Calculated properties

With r2SCAN+rVV10, we obtain for one W ad-atom on W(110) covered by 1.0 ML of pseudomorphic Ta (remark: the added element's arrangement is assumed) a nearest-neighbour distance to Ta at the saddle point for the most facile hop of 2.46 Å, a transition-state height above the clean surface's topmost atom, for the lowest-barrier hop of 1.93 Å, a Bader charge in the transition state (TS) of the easiest hop of -0.54 e and an abs(ms) of the adatom from Hirshfeld partitioning, saddle point of the lowest-barrier hop of 0.54 μB.
With r2SCAN+rVV10, we obtain for an isolated Cu adatom on Ta(110) whose top layer contains Ru at a fraction of 1/4 (remark: the added element's arrangement is assumed) a nearest-neighbour distance to Ta at the saddle point for the most facile hop of 2.49 Å, a transition-state height above the clean surface's topmost atom, for the lowest-barrier hop of 2.02 Å, a Bader charge in the transition state (TS) of the easiest hop of -0.38 e and an abs(ms) of the adatom from Hirshfeld partitioning, saddle point of the lowest-barrier hop of 0.00 μB.
With rev-vdW-DF2, we obtain for a single Ni adatom on bare θ-TaN(0001), ending in Ta a shortest interatomic distance to Ta at the equilibrium adsorption site (lowest in energy) of 2.49 Å, an elevation above the unadsorbed surface's outermost atom at the energetically lowest site of 1.81 Å, a net Bader charge at the lowest-energy adsorption site of -0.56 e and an adatom local spin magnetic moment, magnitude, by Hirshfeld analysis at the energetically most favourable site of 0.00 μB.